Simulation summary

Within r²SCAN, Gd3Pd4Au2In3 (I4/mmm) is found to have a theoretical density of 11.19 g/cc, a ΔE vs. competing phases of 24 meV/atom, an atomization energy per atom of 4.33 eV/atom and a DOS at the Fermi level of 0.50 per eV per atom.

Within GGA-PBE, orthorhombic CsBaSnSbTe2 (Cmcm) is found to have a net spin moment of 0.00 μ_B/atom.

trigonal In2TiBr6 (P-31m) was studied in r2SCAN+rVV10, where its mean atomic volume equals 33.2 Å3/atom.

tetragonal YIr4B4 (P4_2/nmc) was studied in GGA-PBE, where its E_form equals -0.50 eV/atom.

cubic ScVNiAl (F-43m) was studied in GGA-PBE, where its net spin moment equals 0.75 μ_B/atom.

SmAg3In2 (R3m) was studied in r²SCAN, where its theoretical density equals 8.91 g/cc, its ΔE vs. competing phases equals 138 meV/atom and its DOS at the Fermi level equals 0.67 per eV per atom.

Within r2SCAN+rVV10, rhombohedral NaAgPdBr6 (R3) is found to have a theoretical density of 4.92 g/cc, a ΔE vs. competing phases of 37 meV/atom and an atomization energy per atom of 2.58 eV/atom.

monoclinic AgCrF5 (C2/c) was studied in r²SCAN, where its mean atomic volume equals 13.2 Å3/atom.

Cu2NiO3 (Cccm) was studied in r²SCAN, where its mean atomic volume equals 10.4 Å3/atom.

Within HSE, chalcopyrite lithium indium telluride (I-42d) is found to have an E_form of -0.77 eV/atom.

orthorhombic Tl2Hg3Ge2Se8 (P222) was studied in r2SCAN+rVV10, where its theoretical density equals 7.08 g/cc, its ΔE vs. competing phases equals 11 meV/atom and its atomization energy per atom equals 2.78 eV/atom.

cubic arsenic (I-43d) was studied in GGA-PBE, where its theoretical density equals 6.34 g/cc, its ΔE vs. competing phases equals 365 meV/atom, its atomization energy per atom equals 2.60 eV/atom and its DOS at the Fermi level equals 0.38 per eV per atom. Measurements on As (R-3m) find a cohesive energy of 290 kJ/mol (enthalpy of atomization). Measurements on As (grey, trigonal, R-3m) find a density of 5.73 g/cm³ (298 K).